Relaxed structures from a DFT study of a Ga vacancy near the interface of Al2O3 on Ga-terminated GaAs(001)

They can include metastable forms and reference structures, such as a clean host or a free molecule. Learned potentials proposed many of the starting structures, and made any amorphous part.

A periodic cell (Al56As48Ga55H2O95, net moment 1 μB), relaxed in r2SCAN:
256
Lattice="11.3358 0 0 0 11.3358 0 -0.0466 0.1965 31.2178" pbc="T T T"
O 1.75 4.079 0.247
Ga 8.675 8.686 0.167
Ga 8.176 2.739 0.291
Ga 5.802 5.503 0.35
Ga 2.6 8.814 0.251
Ga 0.147 11.242 0.322
Ga 5.278 0.469 0.51
Ga 2.872 2.896 0.989
As 9.827 4.29 1.399
As 1.273 7.148 1.485
As 7.073 7.264 1.502
As 4.111 10.054 1.727
As 9.899 10.054 1.742
As 1.343 1.328 1.921
As 6.97 1.455 1.897
As 4.371 4.434 1.968
Ga 8.463 5.734 2.933
Ga 11.225 2.956 3.005
Ga 5.616 8.597 3.021
Ga 2.696 5.831 3.051
Ga 11.297 8.528 3.058
Ga 8.453 0.032 3.209
Ga 5.699 2.96 3.348
Ga 2.782 11.342 3.313
As 9.845 1.553 4.517
As 1.328 4.34 4.463
As 9.85 7.121 4.455
As 4.165 7.213 4.472
As 7.003 9.95 4.545
As 4.199 1.502 4.627
As 7.13 4.428 4.582
As 1.315 9.916 4.593
Ga 11.249 0.088 5.927
Ga 11.263 5.74 5.912
Ga 5.582 5.789 5.918
Ga 8.442 8.527 5.927
Ga 5.619 0.065 5.993
Ga 2.731 2.937 5.955
Ga 8.466 2.94 5.982
Ga 2.777 8.559 5.976
As 4.177 4.35 7.348
As 9.844 9.99 7.339
As 1.328 1.49 7.365
As 7.031 1.513 7.371
As 9.869 4.345 7.379
As 1.344 7.144 7.359
As 6.996 7.168 7.371
As 4.176 9.987 7.376
Ga 2.753 0.06 8.778
Ga 8.435 0.072 8.768
Ga 5.581 2.911 8.783
Ga 11.244 2.903 8.784
Ga 2.758 5.747 8.782
Ga 8.417 5.741 8.777
Ga 5.584 8.586 8.8
Ga 11.282 8.594 8.773
As 4.179 1.448 10.187
As 9.832 1.48 10.207
As 1.327 4.321 10.164
As 6.995 4.336 10.203
As 4.151 7.182 10.211
As 9.838 7.183 10.162
As 1.361 9.993 10.241
As 7.005 10.018 10.184
Ga 2.714 2.857 11.531
Ga 11.264 0.087 11.637
Ga 8.383 2.881 11.616
Ga 5.571 5.771 11.615
Ga 11.255 5.764 11.562
Ga 8.404 8.584 11.575
Ga 2.772 8.577 11.71
Ga 5.596 11.38 11.656
As 4.093 4.282 12.886
As 9.838 4.336 12.948
As 6.984 7.229 13.009
As 9.806 10.001 13.007
As 1.338 1.523 13.056
As 6.947 1.514 13.088
As 1.302 7.116 13.059
As 4.278 9.932 13.159
Ga 8.334 5.679 14.305
Ga 2.851 0.127 14.41
Ga 8.449 0.117 14.437
Ga 5.457 3.011 14.419
Ga 11.267 3.043 14.435
Ga 2.773 5.648 14.395
Ga 11.168 8.549 14.417
Ga 5.706 8.53 14.733
H 3.864 6.507 15.102
As 6.697 4.621 15.748
As 1.361 10.02 15.692
As 9.784 1.655 15.787
As 9.682 7.083 15.809
As 4.05 1.636 15.955
As 1.323 4.392 15.969
As 7.205 10.125 16.044
Ga 5.425 6.915 16.721
Ga 7.999 2.987 16.886
As 2.409 8.028 16.908
Ga 0.071 0.303 16.968
Ga 5.707 0.345 17.171
Ga 11.282 5.997 17.285
Ga 8.349 8.353 17.426
Ga 2.357 2.736 17.533
O 6.825 1.772 17.895
O 0.84 7.712 17.866
O 6.672 7.716 18.05
O 1.237 1.305 18.142
O 3.555 8.514 18.096
O 10.936 10.637 18.436
O 8.557 3.696 18.479
O 4.635 10.98 18.61
O 9.622 8.226 18.829
O 11.132 5.1 18.904
Al 0.078 8.984 18.906
O 2.852 3.795 19.026
O 1.762 9.973 19.448
Al 7.449 2.348 19.497
Al 3.486 9.625 19.522
Al 0.904 0.177 19.584
Al 9.918 3.809 19.655
Al 6.274 7.682 19.786
Al 5.186 0.447 20.04
Al 1.267 4.725 19.998
Al 4.381 3.665 20.123
O 6.281 3.723 20.082
O 9.091 2.181 20.203
O 0.282 3.124 20.246
O 6.883 0.635 20.287
O 5.293 6.269 20.292
O 1.93 6.459 20.285
O 7.74 6.863 20.352
O 6.233 9.297 20.543
O 4.37 1.949 20.602
Al 9.229 7.758 20.55
O 11.256 8.501 20.664
Al 7.191 5.21 20.778
O 3.849 8.375 20.817
O 9.021 4.726 20.937
Al 3.621 6.573 20.91
O 10.878 11.29 20.86
O 1.798 0.999 20.985
O 4.121 10.817 21.105
O 3.443 4.641 21.263
O 8.826 9.347 21.252
Al 7.424 10.489 21.277
Al 9.725 1.155 21.384
Al 0.626 6.967 21.465
Al 0.89 2.34 21.681
O 0.378 5.157 21.658
Al 10.481 9.807 21.695
Al 3.362 1.022 21.757
Al 4.945 9.293 22.032
O 10.007 7.01 22.08
O 8.553 0.29 22.263
Al 10.011 5.171 22.416
O 6.795 5.225 22.521
O 10.751 1.946 22.604
O 2.171 2.83 22.803
O 3.583 6.559 22.825
O 6.411 10.381 22.844
O 5.985 7.902 22.947
Al 3.056 4.499 23.009
O 1.089 7.627 23.046
O 6.691 2.122 23.279
Al 5.418 6.196 23.289
O 4.016 0.815 23.386
O 9.022 3.85 23.41
O 3.667 9.38 23.446
O 10.827 9.716 23.397
Al 7.232 3.815 23.527
O 4.689 4.385 23.628
Al 7.673 0.366 23.796
Al 2.693 7.864 23.769
Al 10.701 7.509 23.901
O 10.735 5.721 24.044
Al 6.979 8.973 23.996
Al 9.862 2.456 24.058
O 1.537 0.708 24.245
Al 5.338 1.601 24.256
Al 3.117 10.871 24.413
O 8.241 10.131 24.507
Al 0.444 10.686 24.536
Al 1.595 2.601 24.612
O 2.117 4.454 24.57
O 8.935 7.737 24.702
O 8.795 1.364 24.88
O 11.207 3.053 24.998
O 5.316 6.313 25.046
O 1.838 9.728 25.076
O 6.448 0.507 25.226
O 6.826 4.216 25.184
Al 5.027 4.462 25.403
O 4.67 2.641 25.485
Al 10.909 4.764 25.458
O 2.412 7.184 25.468
Al 9.516 9.358 25.451
O 11.127 8.156 25.599
O 6.075 8.976 25.589
O 10.614 10.777 25.834
O 4.027 11.392 25.89
Al 2.297 5.463 26.034
Al 1.418 8.46 26.245
Al 5.876 7.341 26.323
O 2.057 2.295 26.377
O 9.424 5.108 26.369
Al 5.664 10.539 26.388
Al 7.816 1.157 26.457
Al 8.997 7.098 26.498
Al 3.725 1.715 26.595
Al 7.625 4.574 26.729
O 3.812 4.872 26.667
O 0.684 5.221 26.762
O 7.364 6.513 26.794
O 7.954 2.789 27.066
O 8.912 8.92 27.073
O 4.66 7.239 27.595
Al 10.55 11.072 27.563
O 6.71 11.488 27.624
O 9.1 0.687 27.83
Al 0.885 2.293 27.773
O 6.098 4.533 27.832
O 2.125 8.998 27.791
O 4.842 9.847 27.853
O 0.72 0.546 28.017
O 10.7 3.159 28.008
O 9.954 6.914 28.008
Al 10.409 5.174 28.135
O 4.372 1.659 28.21
Al 4.557 5.545 28.283
Al 3.784 8.529 28.418
Al 9.043 2.651 28.461
O 11.029 9.694 28.53
O 8.669 4.511 28.799
Al 9.672 8.547 28.764
Al 4.839 11.304 28.802
Al 1.439 10.346 28.931
O 1.889 2.845 29.112
O 3.073 5.393 29.13
Al 7.713 11.451 29.238
Al 6.989 4.863 29.327
O 3.036 11.293 29.308
Al 3.157 1.724 29.534
O 0.129 5.356 29.595
O 8.436 9.829 29.712
Al 1.744 4.583 29.792
O 5.722 6.046 29.754
O 8.302 1.842 29.903
O 3.576 8.488 30.1
O 6.027 11.443 30.102
H 10.802 0.94 30.394
O 9.797 7.718 30.476
O 1.197 10.128 30.716
O 6.911 4.216 30.954
O 3.96 1.971 31.058
Ga 10.876 6.26 31.154

A periodic cell (Al56As48Ga55H2O95, charge +1), relaxed in r2SCAN:
256
Lattice="11.3358 0 0 0 11.3358 0 -0.0466 0.1965 31.2178" pbc="T T T"
O 1.791 4.145 0.223
Ga 8.69 8.705 0.172
Ga 2.617 8.824 0.216
Ga 8.172 2.76 0.287
Ga 5.789 5.546 0.336
Ga 0.159 11.256 0.299
Ga 5.275 0.493 0.479
Ga 2.884 2.927 0.951
As 9.833 4.309 1.391
As 1.285 7.172 1.479
As 7.078 7.288 1.503
As 4.116 10.073 1.703
As 9.915 10.077 1.743
As 1.35 1.36 1.893
As 6.966 1.468 1.89
As 4.374 4.46 1.965
Ga 8.469 5.752 2.915
Ga 11.229 2.978 2.986
Ga 2.698 5.854 3.042
Ga 11.308 8.548 3.049
Ga 5.619 8.626 3.005
Ga 8.456 0.053 3.196
Ga 2.784 0.029 3.28
Ga 5.704 2.979 3.333
As 9.851 7.141 4.446
As 9.849 1.576 4.509
As 1.325 4.362 4.456
As 4.165 7.247 4.469
As 7.001 9.974 4.54
As 4.197 1.521 4.611
As 7.134 4.45 4.575
As 1.326 9.943 4.585
Ga 11.254 0.109 5.911
Ga 2.73 2.954 5.933
Ga 5.585 5.816 5.897
Ga 11.258 5.76 5.902
Ga 8.439 8.543 5.909
Ga 5.615 0.087 5.981
Ga 8.471 2.962 5.974
Ga 2.784 8.592 5.979
As 4.172 4.378 7.321
As 9.84 10.007 7.317
As 1.325 1.516 7.357
As 7.021 1.541 7.364
As 9.864 4.37 7.387
As 1.335 7.168 7.352
As 6.993 7.19 7.369
As 4.177 10.033 7.398
Ga 8.436 0.085 8.74
Ga 2.747 0.116 8.799
Ga 11.249 2.919 8.784
Ga 5.577 2.957 8.759
Ga 2.752 5.757 8.761
Ga 8.404 5.759 8.785
Ga 5.582 8.602 8.799
Ga 11.264 8.612 8.757
As 9.812 1.501 10.189
As 4.154 1.568 10.2
As 1.315 4.348 10.176
As 6.975 4.356 10.217
As 4.132 7.185 10.191
As 9.827 7.201 10.169
As 1.336 10.015 10.218
As 7.01 10.055 10.175
Ga 5.601 0.142 11.58
Ga 11.249 0.105 11.62
Ga 8.377 2.888 11.62
Ga 2.723 2.97 11.631
Ga 5.539 5.788 11.619
Ga 11.233 5.761 11.577
Ga 8.409 8.606 11.582
Ga 2.726 8.569 11.661
As 1.277 1.561 13.047
As 9.81 4.335 12.966
As 6.96 7.238 12.991
As 4.241 10.008 12.963
As 9.806 10.035 13.019
As 6.936 1.537 13.092
As 4.059 4.451 13.054
As 1.259 7.138 13.069
Ga 8.331 5.719 14.308
Ga 2.825 11.402 14.321
Ga 5.406 2.982 14.433
Ga 11.238 3.043 14.493
Ga 11.086 8.459 14.483
Ga 5.67 8.702 14.499
Ga 8.406 11.408 14.471
Ga 2.646 5.793 14.614
As 1.246 10.053 15.535
As 6.778 4.519 15.732
As 4.069 1.48 15.842
As 9.768 1.591 15.812
As 9.671 6.972 15.861
As 4.144 7.392 15.906
As 7.161 9.988 16.033
As 1.311 4.305 16.064
O 3.438 8.679 16.903
Ga 0.075 0.23 16.995
Ga 8.027 2.889 16.955
Ga 5.729 0.274 17.152
Ga 5.629 6.09 17.311
Ga 0.045 5.989 17.404
Ga 2.496 2.519 17.453
Ga 8.277 8.149 17.494
O 0.777 7.585 17.776
O 6.825 1.691 17.905
O 1.293 1.186 18.125
O 6.601 7.535 18.133
O 11.007 10.501 18.425
O 8.528 3.666 18.508
H 5.042 5.311 18.508
O 4.712 10.659 18.495
Al 3.496 9.199 18.605
O 3.46 3.387 18.669
Al 0.132 8.806 18.806
O 9.549 8.15 18.865
O 11.111 5.019 18.99
O 1.947 9.803 19.174
Al 1.053 11.315 19.533
Al 7.408 2.22 19.575
Al 9.885 3.772 19.687
O 4.179 7.883 19.651
Al 6.042 7.666 19.922
Al 4.463 3.325 20.08
Al 5.298 11.2 20.056
O 6.946 0.481 20.236
O 9.098 2.148 20.226
O 6.319 3.618 20.211
Al 1.124 4.749 20.234
O 0.354 3.088 20.343
O 1.844 6.46 20.299
O 7.627 6.858 20.381
O 4.529 1.597 20.553
Al 9.118 7.725 20.561
O 0.022 8.537 20.625
O 6.238 9.355 20.616
Al 3.589 6.434 20.716
O 10.957 11.271 20.809
Al 7.19 5.176 20.881
O 1.906 0.833 20.971
O 3.22 4.471 20.992
O 9.035 4.734 20.957
O 5.384 6.178 20.952
O 8.875 9.333 21.27
O 4.182 10.514 21.259
Al 7.534 10.488 21.342
Al 9.801 1.121 21.375
Al 0.591 7.023 21.491
Al 10.552 9.784 21.647
Al 3.498 0.744 21.684
Al 0.98 2.157 21.687
O 0.342 5.207 21.788
O 9.993 7.056 22.061
O 8.629 0.294 22.291
Al 5.144 9.416 22.344
Al 9.962 5.199 22.469
O 10.824 1.842 22.63
O 7.008 5.228 22.65
O 3.488 6.609 22.615
O 2.141 2.83 22.805
Al 2.992 4.471 22.855
O 6.541 10.432 22.928
Al 5.45 6.199 22.978
O 6.107 7.96 22.967
O 1.06 7.66 23.074
O 6.729 2.089 23.268
O 4.674 4.405 23.342
O 4.038 0.715 23.365
O 9.09 3.8 23.435
O 10.841 9.734 23.374
O 3.716 9.303 23.54
Al 7.306 3.762 23.563
Al 7.717 0.384 23.826
Al 2.7 7.797 23.75
Al 10.683 7.584 23.89
Al 9.943 2.414 24.061
O 10.628 5.805 24.094
Al 7.229 8.857 24.108
Al 5.341 1.565 24.202
O 1.56 0.725 24.266
Al 3.108 10.858 24.45
O 2.194 4.494 24.517
Al 0.439 10.719 24.526
Al 1.638 2.644 24.6
O 8.303 10.204 24.615
O 8.825 7.82 24.682
O 5.212 6.322 24.812
O 8.822 1.402 24.911
O 11.248 3.099 24.989
O 1.812 9.744 25.079
O 6.454 0.544 25.249
O 6.716 4.154 25.167
Al 4.918 4.493 25.151
O 4.534 2.661 25.293
Al 10.854 4.788 25.468
O 2.383 7.185 25.456
Al 9.548 9.391 25.541
O 11.071 8.188 25.603
O 6.116 8.956 25.569
O 10.649 10.806 25.866
O 4.043 11.4 25.895
Al 2.303 5.46 26.015
Al 5.77 7.292 26.159
Al 1.396 8.469 26.23
O 2.063 2.338 26.381
O 9.363 5.103 26.394
Al 5.693 10.519 26.367
Al 7.82 1.173 26.468
Al 3.737 1.752 26.541
Al 8.906 7.09 26.52
O 3.867 4.881 26.581
Al 7.526 4.552 26.684
O 0.678 5.234 26.731
O 7.266 6.476 26.662
O 7.944 2.805 27.088
O 8.874 8.9 27.103
O 4.64 7.229 27.515
Al 10.575 11.121 27.591
O 6.71 11.488 27.636
O 9.1 0.701 27.849
Al 0.896 2.327 27.767
O 2.127 9.006 27.77
O 4.858 9.841 27.831
O 6.124 4.519 27.89
O 0.743 0.578 28.039
O 10.699 3.172 28.01
O 9.882 6.904 28.023
O 4.394 1.694 28.157
Al 10.367 5.171 28.162
Al 4.59 5.537 28.223
Al 3.797 8.523 28.379
Al 9.04 2.675 28.48
O 11.03 9.709 28.52
Al 4.879 11.328 28.743
Al 9.671 8.558 28.771
O 8.706 4.503 28.903
Al 1.473 10.364 28.907
O 3.092 5.389 29.049
O 1.9 2.866 29.113
Al 7.722 11.463 29.244
O 3.074 11.314 29.276
Al 7.012 4.882 29.361
Al 3.188 1.746 29.489
O 0.147 5.39 29.578
O 5.743 6.09 29.746
O 8.446 9.845 29.729
Al 1.766 4.613 29.757
O 8.302 1.851 29.92
O 3.572 8.471 30.066
O 6.027 11.464 30.089
H 10.786 0.948 30.387
O 9.82 7.74 30.489
O 1.221 10.155 30.697
O 3.968 2 31.031
O 6.895 4.242 30.989
Ga 10.897 6.274 31.143

A periodic cell (Al56As48Ga55H2O95, charge +1), relaxed in HSE06:
256
Lattice="11.3358 0 0 0 11.3358 0 -0.0466 0.1965 31.2178" pbc="T T T"
O 1.777 4.101 0.226
Ga 8.68 8.689 0.162
Ga 2.593 8.821 0.237
Ga 8.175 2.743 0.281
Ga 5.808 5.5 0.345
Ga 0.146 11.248 0.321
Ga 5.272 0.47 0.491
Ga 2.877 2.899 0.965
As 9.823 4.294 1.401
As 1.27 7.152 1.482
As 7.074 7.267 1.5
As 4.109 10.056 1.72
As 9.899 10.053 1.746
As 1.344 1.339 1.918
As 6.964 1.458 1.89
As 4.373 4.434 1.967
Ga 8.46 5.738 2.931
Ga 11.223 2.963 3.003
Ga 2.693 5.834 3.044
Ga 5.613 8.6 3.016
Ga 11.295 8.528 3.059
Ga 8.45 0.036 3.203
Ga 5.698 2.961 3.347
Ga 2.781 11.347 3.307
As 9.843 1.558 4.518
As 1.325 4.345 4.465
As 9.844 7.123 4.46
As 4.161 7.217 4.473
As 6.998 9.955 4.546
As 4.197 1.505 4.629
As 7.128 4.433 4.586
As 1.311 9.922 4.593
Ga 11.247 0.094 5.926
Ga 11.257 5.742 5.913
Ga 5.579 5.794 5.916
Ga 8.436 8.53 5.926
Ga 5.618 0.069 5.992
Ga 2.727 2.94 5.953
Ga 8.465 2.945 5.984
Ga 2.771 8.563 5.976
As 9.838 9.993 7.344
As 1.324 1.495 7.374
As 7.027 1.519 7.38
As 9.867 4.348 7.391
As 4.169 4.359 7.352
As 1.334 7.149 7.367
As 6.995 7.169 7.383
As 4.173 9.992 7.38
Ga 2.755 0.068 8.779
Ga 8.434 0.076 8.769
Ga 5.58 2.93 8.779
Ga 11.242 2.907 8.794
Ga 2.742 5.747 8.787
Ga 8.419 5.745 8.79
Ga 5.574 8.586 8.797
Ga 11.268 8.595 8.777
As 4.172 1.478 10.19
As 9.828 1.483 10.22
As 1.315 4.329 10.193
As 6.99 4.347 10.223
As 4.138 7.182 10.221
As 9.84 7.181 10.198
As 1.359 9.99 10.241
As 6.996 10.018 10.186
Ga 5.607 0.087 11.625
Ga 11.271 0.084 11.627
Ga 2.716 2.88 11.554
Ga 8.384 2.888 11.626
Ga 5.541 5.768 11.626
Ga 11.257 5.766 11.615
Ga 8.383 8.582 11.579
Ga 2.742 8.558 11.707
As 4.102 4.285 12.94
As 9.807 4.347 12.994
As 6.986 7.195 13.043
As 9.807 9.989 12.995
As 1.329 1.524 13.061
As 6.953 1.514 13.102
As 1.33 7.101 13.141
As 4.242 9.989 13.104
Ga 8.512 0.149 14.411
Ga 2.855 0.157 14.418
Ga 11.257 3.03 14.433
Ga 8.262 5.61 14.403
Ga 11.099 8.509 14.425
Ga 5.504 3.025 14.457
Ga 2.815 5.625 14.505
Ga 5.797 8.723 14.543
H 3.886 6.398 15.377
As 1.268 10.072 15.656
As 9.781 1.672 15.817
As 6.605 4.643 15.874
As 9.621 7.045 15.877
As 4.056 1.632 15.97
As 1.314 4.335 15.989
As 7.274 10.144 16.036
As 2.168 8.066 16.744
Ga 5.16 7.885 16.768
Ga 7.975 3.004 16.901
Ga 0.043 0.332 17.026
Ga 5.757 0.371 17.142
Ga 11.244 5.895 17.292
Ga 8.236 8.289 17.501
Ga 2.373 2.706 17.567
O 3.587 8.451 17.834
O 6.854 1.74 17.915
O 0.795 7.704 17.861
O 6.428 7.851 18.148
O 1.252 1.273 18.176
O 8.59 3.647 18.498
O 10.977 10.588 18.46
O 4.745 10.874 18.577
O 11.161 5.05 18.924
O 9.539 8.197 18.881
Al -0.023 8.923 18.902
O 2.913 3.77 19.01
Al 3.595 9.583 19.385
O 1.897 9.944 19.384
Al 7.488 2.333 19.523
Al 0.978 11.437 19.598
Al 9.927 3.811 19.699
Al 6.045 7.707 19.94
Al 5.275 0.359 20.02
Al 4.4 3.618 20.138
O 6.294 3.659 20.102
Al 1.287 4.702 20.062
O 6.949 0.632 20.298
O 9.123 2.199 20.263
O 0.326 3.113 20.309
O 5.294 6.059 20.331
O 1.957 6.457 20.289
O 7.599 6.898 20.348
O 4.405 1.865 20.542
O 4.174 8.245 20.52
Al 9.092 7.745 20.598
O -0.004 8.52 20.647
O 6.323 9.362 20.604
Al 7.105 5.212 20.768
O 8.993 4.793 20.906
Al 3.635 6.472 20.912
O 10.923 11.275 20.865
O 1.844 0.942 21.003
O 4.176 10.732 21.065
O 3.347 4.559 21.269
O 8.867 9.364 21.275
Al 7.49 10.52 21.331
Al 9.77 1.141 21.405
Al 0.627 6.979 21.444
O 0.335 5.202 21.636
Al 3.431 0.922 21.699
Al 0.924 2.268 21.711
Al 10.53 9.778 21.686
O 9.975 7.055 22.062
Al 5.064 9.324 22.069
O 8.592 0.305 22.298
Al 9.978 5.202 22.399
O 6.798 5.219 22.533
O 10.786 1.902 22.637
O 3.618 6.623 22.762
O 2.145 2.808 22.851
O 6.047 7.909 22.944
O 6.47 10.388 22.893
Al 3.03 4.427 23.029
O 1.09 7.622 23.024
O 4.041 0.78 23.339
O 6.686 2.118 23.286
Al 5.425 6.206 23.287
O 9.028 3.84 23.371
O 3.682 9.369 23.363
O 10.841 9.687 23.393
Al 7.24 3.806 23.527
O 4.668 4.421 23.61
Al 7.688 0.375 23.823
Al 2.688 7.879 23.756
Al 10.688 7.548 23.87
O 10.686 5.759 24.025
Al 7.1 8.923 24.046
Al 9.865 2.461 24.053
O 1.557 0.676 24.257
Al 5.337 1.575 24.254
Al 3.129 10.859 24.372
Al 0.462 10.659 24.53
Al 1.573 2.59 24.63
O 2.097 4.457 24.573
O 8.277 10.171 24.559
O 8.872 7.788 24.683
O 8.799 1.389 24.892
O 11.196 3.076 24.994
O 5.319 6.323 25.035
O 1.865 9.666 24.999
O 6.456 0.519 25.241
O 6.818 4.21 25.179
O 4.628 2.64 25.435
Al 5.022 4.466 25.384
Al 10.902 4.792 25.435
O 2.405 7.173 25.444
Al 9.537 9.369 25.481
O 11.106 8.154 25.578
O 6.109 8.968 25.589
O 10.662 10.764 25.847
O 4.04 11.387 25.841
Al 2.294 5.461 26.034
Al 1.411 8.445 26.219
Al 5.875 7.34 26.321
O 2.042 2.282 26.379
O 9.418 5.124 26.352
Al 5.682 10.533 26.374
Al 7.821 1.16 26.464
Al 8.988 7.101 26.505
Al 3.715 1.702 26.565
O 3.816 4.876 26.644
Al 7.62 4.576 26.729
O 0.672 5.24 26.743
O 7.36 6.512 26.79
O 7.945 2.791 27.069
O 8.923 8.913 27.083
O 4.655 7.247 27.584
Al 10.556 11.074 27.576
O 6.712 11.483 27.625
O 2.116 9.011 27.75
O 9.101 0.685 27.821
Al 0.877 2.294 27.782
O 6.088 4.54 27.821
O 4.835 9.853 27.824
O 0.716 0.551 28.035
O 10.696 3.166 28.005
O 9.954 6.914 28.003
Al 10.406 5.176 28.122
O 4.367 1.652 28.176
Al 4.548 5.553 28.268
Al 3.771 8.541 28.39
Al 9.038 2.662 28.455
O 11.034 9.694 28.534
O 8.654 4.519 28.775
Al 9.681 8.544 28.769
Al 4.85 11.307 28.777
Al 1.446 10.347 28.926
O 1.895 2.848 29.104
O 3.043 5.409 29.073
Al 7.716 11.452 29.233
Al 6.976 4.864 29.313
O 3.045 11.292 29.285
Al 3.161 1.718 29.509
O 0.119 5.351 29.588
O 5.699 6.03 29.75
O 8.439 9.834 29.714
Al 1.742 4.592 29.772
O 8.307 1.848 29.895
O 3.539 8.501 30.065
O 6.026 11.447 30.088
H 10.779 0.95 30.404
O 9.798 7.718 30.474
O 1.203 10.149 30.711
O 6.924 4.23 30.943
O 3.955 1.968 31.037
Ga 10.877 6.257 31.146
